Calculated properties

According to r2SCAN, Sc4PtNi2Al (R-3m) (under biaxial strain of -1.5% in the (0001) plane) has a calculated band gap of 0.00 eV.